First-principles data

When hexagonal YAuZn (space group P6_3/mmc, hexagonal) is calculated with DFT-r2SCAN, the width of hyperbolic range is 0.00 eV and the mean interband ε2 from 800 to 2500 nm is 33. We ran DFT-r2SCAN on tetragonal CaPt3Ga4 (space group P4/mmm, tetragonal) and found that its width of hyperbolic range is 0.00 eV and its mean interband ε2 from 800 to 2500 nm is 44.